DFT results

We ran r2SCAN on Pb$_4$GeSn$_3$ [Amm2] (ε$_{biax}$ = -2.4% in the (010) plane) and found that its longest Pb–neighbour distance in the first coordination sphere is 2.972 angstrom and its strain along the (010) plane normal is 1.920 %.